{"formula": "gaseous CuCl(NCMe)", "case": "name: (acetonitrile)chlorocopper", "xc": "ωB97X-D3(BJ)", "Cu-Cl distance [Å]": 2.093, "Cu-N distance [Å]": 1.866, "Cl-Cu-N angle [degrees]": 180}
{"formula": "protonolysis reaction CuCl(g) + N2H4(g) → Cu(NH2NH)(g) + HCl(g)", "xc": "ωB97X-D3(BJ)", "Cu-Cl distance (reacting bond in the first reactant) [Å]": 2.08, "Cu-Cl Mayer bond order (reacting bond in the first reactant)": 0.94, "Hirshfeld charge on the Cu in the first reactant [e]": 0.42, "H-N distance (reacting bond in the second reactant) [Å]": 1.02, "H-N Mayer bond order (reacting bond in the second reactant)": 0.99}
{"formula": "gas-phase ligand exchange Cu(iPr-amd) + SiH2Cl2 → CuCl + SiH2ClN(C(CH3)(NCH(CH3)2))(CH(CH3)2)", "case": "iPr-amd: N,N'-diisopropylacetamidinate", "xc": "ωB97X-D3(BJ)", "Cu-Cl distance (new bond in the first product) [Å]": 2.08, "Cu-Cl Mayer bond order (new bond in the first product)": 0.94, "Hirshfeld charge on the Cu in the first product [e]": 0.42, "Si-N distance (new bond in the second product) [Å]": 1.81, "Si-N Mayer bond order (new bond in the second product)": 1.38, "Hirshfeld charge on the Si in the second product [e]": 0.32}
{"formula": "protonolysis reaction CuCl(g) + HI(g) → CuI(g) + HCl(g)", "xc": "ωB97X-D3(BJ)", "Cu-Cl distance (reacting bond in the first reactant) [Å]": 2.08, "Cu-Cl Mayer bond order (reacting bond in the first reactant)": 0.94, "Hirshfeld charge on the Cu in the first reactant [e]": 0.42, "H-I distance (reacting bond in the second reactant) [Å]": 1.61, "H-I Mayer bond order (reacting bond in the second reactant)": 0.99}
{"formula": "the transition state of the gas-phase silylation CuCl + Si2Cl6 → Cu(SiCl3) + SiCl4", "case": "singlet path", "xc": "ωB97X-D3(BJ)", "Cu-Cl distance (breaking bond) [Å]": 2.12, "Cu-Cl Mayer bond order (breaking bond)": 0.80, "Si-Si distance (breaking bond) [Å]": 3.41, "Si-Si Mayer bond order (breaking bond)": 0.11, "Cu-Si distance (forming bond) [Å]": 2.23, "Cu-Si Mayer bond order (forming bond)": 0.83}
{"formula": "gas-phase protolysis CuCl + (CH3)3CNH2 → Cu((CH3)3CNH) + HCl", "xc": "ωB97X-D3(BJ)", "Cu-Cl distance (reacting bond in the first reactant) [Å]": 2.08, "Cu-Cl Mayer bond order (reacting bond in the first reactant)": 0.94, "Hirshfeld charge on the Cu in the first reactant [e]": 0.42, "H-N distance (reacting bond in the second reactant) [Å]": 1.02, "H-N Mayer bond order (reacting bond in the second reactant)": 0.99}
{"formula": "gaseous CuCl(OH)", "case": "name: chloro(hydroxo)copper", "xc": "ωB97X-D3(BJ)", "Cu-Cl distance [Å]": 2.064, "Cu-O distance [Å]": 1.745, "Cl-Cu-O angle [degrees]": 178}
{"formula": "the reactant complex of the gas-phase ligand exchange CuCl + AlH(CH3)2 → CuH + Al(CH3)2Cl", "case": "singlet", "xc": "ωB97X-D3(BJ)", "Cu-Cl distance (bond that the reaction breaks) [Å]": 2.22, "Cu-Cl Mayer bond order (bond that the reaction breaks)": 0.59, "Al-H distance (bond that the reaction breaks) [Å]": 1.58, "Al-H Mayer bond order (bond that the reaction breaks)": 0.95, "Cu-H distance (bond that the reaction forms) [Å]": 3.38, "Cu-H Mayer bond order (bond that the reaction forms)": 0.00}
{"formula": "the gas-phase protolysis Cu(Me-amd) + HCl → CuCl + HMe-amd", "case": "HMe-amd: N,N'-dimethylacetamidine, Me-amd: N,N'-dimethylacetamidinate", "xc": "ωB97X-D3(BJ)", "Cu-Cl distance (new bond in the first product) [Å]": 2.08, "Cu-Cl Mayer bond order (new bond in the first product)": 0.94, "Hirshfeld charge on the Cu in the first product [e]": 0.42, "H-N distance (new bond in the second product) [Å]": 1.00, "H-N Mayer bond order (new bond in the second product)": 0.97}